Computed values

compound & symmetry & case & method & remark & result \\
\hline
As$_2$TeO$_8$ & P4$_1$ & - & r2SCAN+rVV10 & - & compression modulus 113 GPa \\
Mn$_{20}$TiSi$_7$ & R-3 & - & DFT (r2SCAN) & - & atomic volume 11.3 A^3/atom \\
PbThTe3 & Fddd & temperature: 600, bands: hse06, carriers: holes, doping: 19 & AMSET without the carriers' screening of phonons (r2SCAN's bands fitted to HSE06's, with spin-orbit coupling) & - & AMSET-predicted Seebeck coefficient α at n$_h$ = 10¹⁹ cm⁻³ and T = 600 K 509 μV/K; AMSET-calculated p-type power factor maximized over carrier concentration at 600 K 3.3 μW/(cm K²); peak thermoelectric power factor (PF) for holes along the most favorable axis calculated with AMSET at 600 K 3.8 μW/(cm K²); AMSET p-type PF_best/PF_worst at 600 K and the optimal doping for the best axis 1.6; p-type zT_max at 600 K for an assumed κ$_{lat}$ 0.18 \\
Dy$_2$O$_2$S (dysprosium oxysulfide) & P-3m1 & temperature: 300 & hybrid DFT (HSE06) & - & highest principal lattice thermal conductivity at 300 K from the Peierls–Boltzmann equation with the HSE06 hybrid functional 16.32 W/m-K; directionally averaged lattice thermal conductivity κ$_L$ of the isotopically pure crystal at 300 K from the HSE06 phonon BTE 14.61 W/m-K; four-phonon scattering rate normalized to the total rate for heat-carrying phonons at 300 K (BTE at the HSE06 level) 4.0 %; MFP below which phonons contribute 50% of κ$_{lat}$ at 300 K (HSE06, BTE) 55.7 nm; lattice thermal conductivity κ$_a$ at 300 K (Boltzmann transport, HSE06 hybrid functional) 16.32 W/m-K; HSE06-BTE κ$_l$ ∥ b at 300 K 16.32 W/m-K \\
BaCs$_4$P & P4/nmm & - & DFT (r2SCAN) & the magnetic order is undecided & magnetization M 0.08 μ_B/atom \\
Sc$_4$SbSeBr$_4$ & P3m1 & - & r2SCAN, for the best-conducting or the mean polarisation & above a zero of ε1 at 0.43 eV that is too damped to count & lowest plasmon energy ħω_p (highest-conductivity or averaged polarization) 1.44 eV \\
PdNiCs$_4$SbP$_3$ & P2$_1$/m & - & DFT (r2SCAN) & - & lattice thermal conductivity κ$_a$ at 300 K from r2SCAN BTE calculations 0.36 W/m-K; lattice contribution to the thermal conductivity along b at 300 K (Boltzmann transport, r2SCAN meta-GGA) 0.66 W/m-K; r2SCAN BTE lattice thermal conductivity along c at 300 K 0.30 W/m-K; phonon mean-free-path at a normalised accumulated thermal conductivity of 0.5 at 300 K (Peierls–Boltzmann equation, r²SCAN) 3.8 nm; mean κ$_{lat}$ at 300 K with no phonon–isotope scattering (r2SCAN phonon BTE) 0.45 W/m-K; four-phonon contribution to the total scattering rate of heat-carrying phonons at 300 K (BTE, r2SCAN) 17.5 % \\
Mo$_3$PbTe$_3$ & Imma & - & r2SCAN+rVV10 & - & atomic volume 27.6 A^3/atom \\